Crystal & System & Theory & Remark & Minimum Ta–Cl bond length [Å] & Longest Ta–Cl bond length [Å] & Distance from Ta to the nearest surface Mo atom [Å] & d$_{max}$(Ta–Mo) to the surface [Å] & Height along the surface normal, measured from the adsorbate-free slab's topmost heavy atom [Å] \\
\hline
uncovered (110) face of molybdenum & Ta atom (in Cl4Ta; bonded to 4 Cl, and to 4 Mo of the surface) of the adsorbed product of the step TaCl5 → TaCl4* + Cl*, surface coverage 0.89 nm⁻² & r2SCAN+rVV10 & the product may have lower forms & 2.42 & 2.56 & 2.56 & 3.30 & 2.1 \\